Calculated properties

DFT-r2SCAN predicts that cubic LaNiO₃ has a density ρ of 7.33 g/cm³, an energy relative to the most stable decomposition products of 23 meV atom⁻¹, a cohesive energy Ec of 5.89 eV/atom and a total DOS at the Fermi energy of 0.10 per eV per atom. Experiment gives LaNiO3 (rhombohedral, R-3c) a density of 7.219 g/cm³.
r2SCAN+rVV10 gives Mg₅SiSb₂ (I4̄m2, #119) a density ρ of 3.14 g/cm³, an energy relative to the most stable decomposition products of 18 meV atom⁻¹ and a cohesive energy Ec of 2.80 eV/atom.
PBE+U predicts that CaCoMnO₅ (P1̄, #2) has a density ρ of 4.12 g/cm³.
DFT-r2SCAN predicts that Lu2Rh6B (Fm-3m) has a density ρ of 12.27 g/cm³, an energy relative to the most stable decomposition products of -67 meV atom⁻¹, a cohesive energy Ec of 6.08 eV/atom and a total DOS at the Fermi energy of 0.60 per eV per atom.
DFT-r2SCAN gives Pt₇Pb (I4/mmm, #139) a density ρ of 20.16 g/cm³, an energy relative to the most stable decomposition products of 57 meV atom⁻¹, a cohesive energy Ec of 5.34 eV/atom and a total DOS at the Fermi energy of 1.07 per eV per atom.
DFT-r2SCAN gives Ba2ThHfO6 (C2/m) a density ρ of 7.91 g/cm³, an energy relative to the most stable decomposition products of 37 meV atom⁻¹ and a cohesive energy Ec of 6.96 eV/atom.
BEEF-vdW predicts that wurtzite BeO (P63mc) has a density ρ of 2.92 g/cm³. Experiment gives it a density of 3.025 g/cm³ (wurtzite, single crystal).
r2SCAN+rVV10 gives KAuI₃ (P2₁/c, #14) a density ρ of 5.42 g/cm³, an energy relative to the most stable decomposition products of -11 meV atom⁻¹ and a cohesive energy Ec of 2.55 eV/atom.
r2SCAN+U gives scheelite-type lithium gadolinium double tungstate (I4̄, #82) a density ρ of 7.32 g/cm³ and an energy relative to the most stable decomposition products of 22 meV atom⁻¹.
r2SCAN+rVV10 gives K₄CrAgAs₃ (P2₁/m, #11) a density ρ of 3.32 g/cm³, an energy relative to the most stable decomposition products of 35 meV atom⁻¹ and a cohesive energy Ec of 2.65 eV/atom.
rev-vdW-DF2 predicts that YAlTe₃ (R3m, #160) has a density ρ of 5.02 g/cm³ and an energy relative to the most stable decomposition products of 31 meV atom⁻¹.
r2SCAN+U predicts that BaMnO₂ (P2₁/m, #11) has a density ρ of 5.31 g/cm³.
r2SCAN+U gives MgNiMnO₄ (P4₁22, #91) a density ρ of 4.69 g/cm³ and an energy relative to the most stable decomposition products of -5 meV atom⁻¹.
r2SCAN+U predicts that SrNiF6 (R-3m) has a density ρ of 4.48 g/cm³ and an energy relative to the most stable decomposition products of -94 meV atom⁻¹.
r2SCAN+rVV10 predicts that MgGaSe₂Br (P3̄m1, #164) has a density ρ of 4.45 g/cm³, an energy relative to the most stable decomposition products of 11 meV atom⁻¹ and a cohesive energy Ec of 3.50 eV/atom.
DFT-PBE gives GaPO4 (I-4) a density ρ of 2.92 g/cm³, an energy relative to the most stable decomposition products of -90 meV atom⁻¹ and a cohesive energy Ec of 5.21 eV/atom. In the lab, GaPO4 (trigonal, P3121) shows a density of 3.567 g/cm³.